Ta4CP2N in P-3m1, lattice fixed to that of V4CP2N by r²SCAN+SOC => calculated energy gap 0.0 eV
CdSnGe2P4 in I-4 by HSE06 => calculated energy gap 0.0 eV